At the r2SCAN level, a Ga atom (bonded to 4 O; 3.05 Å from the defect) at an O vacancy (charge 0; the missing O was bonded to 2 In and 1 Ga; nearest metals In at 1.7 Å, In at 1.9 Å, Ga at 2.6 Å, Ga at 3.1 Å and Ga at 3.4 Å) in amorphous In-Ga-Zn oxide (In:Ga:Zn = 3:2:1) (remark: not checked against measurements; a learned potential made the glass; with the core hole its sign may differ) shows a Ga 1s binding energy shift without final-state effects, relative to the Ga average in the defect-free film of 0.07 eV and a change in the atom's initial-state Ga 1s binding energy on introducing the defect of 0.05 eV.
According to r²SCAN ΔSCF on r²SCAN+rVV10 geometries, an N atom (bonded to 2 C and Ti; one of 2 alike) of intact adsorbed Ti(NMe2)4 on clean (10-10) surface of GaN (θ = 1.01 nm⁻²) (remark: not checked against measurements; partly dissociated, with a bond stretched by over 18%) has a N 1s core-electron binding energy shift ΔCEBE relative to N with 2 C and Ti as bonded neighbours in Ti(NMe2)4 vapour of 0.38 eV, an initial-state part of the N 1s shift (relative to N bonded to 2 C and Ti in gaseous Ti(NMe2)4) of 1.66 eV and a final-state (screening) part of the N 1s shift (relative to N bonded to 2 C and Ti in gaseous Ti(NMe2)4) of -1.28 eV.
According to r²SCAN+rVV10 on r²SCAN geometries, cleavage along a (110) plane doped with Cu at Ni sites in nickel monoaluminide (Pm-3m) (Cu at 2.16 atoms per nm² = 1 per 4 primitive cells of the plane, no net charge, fracture between atomic planes spaced 2.02 Å, Ni+Al-terminated on both sides) (remark: not checked against measurements) has a segregation energy per Cu atom from the bulk to the relaxed fracture surface (negative for an embrittler) of -0.37 eV, a relative change in relaxed cleavage energy compared with the pristine crystal of -3.2 % and a relaxed cleavage energy (sum over both faces) of 3.90 J/m^2.
According to HSE06 ΔSCF on r²SCAN geometries, a Zn atom (with a share of the trapped electrons; neighbours O at 2.01, 2.01 and 2.12 Å; nearest metal Zn at 2.42 Å; 4.44 Å from the defect) at interstitial H (charge -1; as a hydroxyl; nearest metals Zn at 2.5 Å, Ga at 2.7 Å, Zn at 2.7 Å, In at 2.9 Å and In at 2.9 Å) in amorphous In-Ga-Zn oxide (In:Ga:Zn = 2:1:3) (remark: not checked against measurements; a learned potential made the glass; it may ionize in a larger cell; metals trap two of the electrons, and in HSE06 such forms are almost never as stable as charge +1; includes a lasting rearrangement of the glass; without the cell's charged background, about 0.2 eV higher per unit of positive charge) has a ΔBE(Zn 2p) relative to the Zn mean in the defect-free film of 0.27 eV.
At the HSE06 on r²SCAN geometries level, an O atom (bonded to 2 In and 1 Ga; 2.80 Å from the defect) at an O vacancy (charge 0; the missing O was bonded to 2 In and 2 Ga; nearest metals Ga at 1.6 Å, In at 2.1 Å, Ga at 2.2 Å, In at 2.4 Å and Ga at 3.4 Å) in amorphous In-Ga-O with In:Ga = 2:1 (remark: such values missed their lab check; a learned potential made the glass; the structure isn't a minimum in HSE06) shows a C_Q(¹⁷O) of 5.64 MHz.
According to RPBE on r²SCAN geometries, vacancy-assisted Ta migration in Ni2Al3 (P-3m1) (Al-site substitutional–vacancy pair, vacancy also on the Al site) (remark: the same calculation in r2SCAN missed its lab check) has a diffusion activation energy at constant vacancy concentration of 0.66 eV.
According to r²SCAN+rVV10, the etch step (*Ge)GeHCl2 + H2O(g) → *GeH + GeHCl2(OH)(g) (H2O breaking the last Ge-Ge back bond) on H-terminated Ge(111) (one H per surface Ge atom) (1.25 nm² supercell) (remark: this method missed its lab check on barriers) has a barrier height ΔE‡ above the adsorbed pre-reaction complex of 1.87 eV, a relative TS energy (separated reactants = 0) of 1.59 eV and a reverse barrier from the adsorbed products of 1.40 eV.
At the HSE06 ΔSCF on r²SCAN+rVV10 geometries level, an S atom (in SH; bonded to H, and to Hf of the surface; accepting an H bond from O) of reacted H2S (split into SH (on Hf) and H (on O)) on bare amorphous HfO2 (coverage 0.84 per nm²) (remark: not checked against measurements; one small patch, and a learned potential made the glass; other products may be lower) shows a ΔBE(S 2p3/2) vs. gas-phase H2S (reference S bonded to 2 H) of -3.27 eV.